Calculated properties

According to rev-vdW-DF2, interstitial O in the subsurface of Si-terminated ZrSi$_2$(021) (axes c < a < b, the most weakly bound atom of an adsorbed layer of 9.8 O atoms/nm² (6 per cell), with the others left on the surface, most stable site up to 2.58 Å deep) (remark: metastable, as a structure with a displaced host atom lies lower) has a wavenumber ν̃ of the lowest of three localised oxygen vibrations in a static lattice of 229 1/cm, a second lowest of the three O normal-mode frequencies in a rigid host of 430 1/cm and a highest of the three O normal-mode frequencies in a rigid host of 478 1/cm.
According to r²SCAN, one additional O atom incorporated in an amorphous Ti$_{42}$C$_{17}$N$_{41}$ matrix (in one cell, at the most stable site, with nearby atoms Ti 1.75, Ti 1.94, N 2.55 Å away) (remark: a learned potential made the glass) has a wavenumber of the lowest of three localised oxygen modes in a rigid host of 165 1/cm, a middle of the three O normal-mode frequencies in a rigid host of 480 1/cm and a highest of the three normal-mode frequencies of oxygen in a rigid host of 678 1/cm.
According to rev-vdW-DF2, subsurface interstitial O beneath the Mo/Si-terminated tetragonal MoSi$_2$(110) surface (O coverage of 1.9 atoms/nm², most favorable site at most 2.15 Å beneath the surface) (remark: a host atom moved far off its site) has a wavenumber ν̃ of the lowest of three localised oxygen vibrations in a static lattice of 234 1/cm, a second lowest of the three O normal-mode frequencies in a rigid host of 254 1/cm and a highest of the three O normal-mode frequencies in a rigid host of 522 1/cm.
According to r²SCAN, one additional O atom incorporated in an amorphous Ni$_{50}$Ta$_{50}$ matrix (single model, ground-state site, Ta neighbours (2.06, 2.10, 2.18, 2.20, 2.31 Å)) (remark: a most stable site has a host atom moved to another place, and a lower one may have been missed; a learned potential made the glass) has a wavenumber of the lowest of three localised oxygen modes in a rigid host of 335 1/cm, a middle of the three O normal-mode frequencies in a rigid host of 376 1/cm and a highest of the three normal-mode frequencies of oxygen in a rigid host of 577 1/cm.